Within SG4, IrRh2Ni2Al5 (110) in P4/mmm (6.2 Å film) is found to have a density of states within about 0.2 eV of the Fermi level of 0.474 states/eV per atom.
Within r2SCAN, U3Si in I4/mcm is found to have a density of states within about 0.2 eV of the Fermi level of 1.861 states/eV per atom.